formula; symmetry; case; theory; result
In5N2PAs2; Imm2; (100)-oriented surface, 7.8 Å film; PBEsol; surface energy γ 0.59 J/m²
BaCaIrGa; R3m; (11-20) surface, 8.6 Å film; r²SCAN+D3(BJ)-ATM+SOC; computed electronic band gap 0.00 eV